Calculated properties

When a Mo-on-Ga substitution (Mo(Ga)) in β-gallia [C2/m] (charge 0, spin 3/2, on the Ga site with 6 O at a mean 2.00 Å, about Cs symmetry, nucleus: Ga with 6 O at 1.93 to 2.08 Å, 3.09 Å from the atom with the most spin, mean of 2 alike) is calculated with DD-PBE0 on HSE06 geometries (remark: the isotropic part lacks core polarization), the ⁶⁹Ga isotropic hyperfine coupling is 47.2 MHz and the ⁶⁹Ga anisotropic hyperfine parameter b (A∥ = a + 2b) is 0.85 MHz.

We ran HSE on the N–Fe complex (N(i)–Fe(Ga)) in GaN (gallium(III) nitride) (charge 0, spin 2, about Cs symmetry, nucleus: Ga with 4 N at 1.94 to 1.96 Å, 3.16 Å from the atom with the most spin, mean of 2 alike) (remark: the isotropic part lacks core polarization) and found that its ⁶⁹Ga isotropic hyperfine coupling is 8.68 MHz and its ⁶⁹Ga anisotropic hyperfine parameter b (A∥ = a + 2b) is 0.96 MHz.

When the Zn–Si complex (Zn(Ga)–Si(As)) in GaAs (gallium(III) arsenide) (charge -1, spin 1/2, about C3v symmetry, nucleus: Ga with 4 As at 2.45 to 2.46 Å, 6.14 Å from the atom with the most spin, mean of 3 alike) is calculated with PBEsol on HSE06 geometries (remark: the isotropic part lacks core polarization), the ⁶⁹Ga isotropic hyperfine coupling is 8.68 MHz and the ⁶⁹Ga anisotropic hyperfine parameter b (A∥ = a + 2b) is 2.18 MHz.

We ran PBEsol on HSE06 geometries on the vacancy–Ga complex (V(Al)–Ga(Al)) in sapphire (aluminium oxide) (charge 0, spin 3/2, about C1 symmetry, nucleus: Ga with 6 O at 1.87 to 2.06 Å, part of the defect, 2.03 Å from the atom with the most spin) (remark: a state with opposed spins is lower; the ground state is unsure; the isotropic part lacks core polarization) and found that its ⁶⁹Ga isotropic hyperfine coupling is -23.3 MHz and its ⁶⁹Ga anisotropic hyperfine parameter b (A∥ = a + 2b) is 0.67 MHz.